vitreous In2O3, reaction In-O + HF → In-F + H-O of one molecule with one In-O bond, at one 2.24 Å bond picked for a low transition state, with the attacked In bonded to 5 O, and the leaving O to 4 In at angles of 97°, 101° and 135° to the bond, in the product; r2SCAN+rVV10 (remark: a learned potential made the glass; other bonds change too; the molecule falls apart with no barrier); distance from the attacked In to the leaving O: 3.29 Å; distance from the attacked In to the molecule's F: 2.13 Å; distance from the molecule's F to the transferred H: 1.50 Å; distance from the leaving O to the transferred H: 0.99 Å